Crystal	Space group	System	Theory	Mean distance from Ca to its 12 nearest neighbours [Å]
Ca3Sr3Zn2	Pmmm	1 + 1 superlattice	r²SCAN	3.851
Ag4BaCa	Pmma	2 + 2 superlattice	r²SCAN	3.362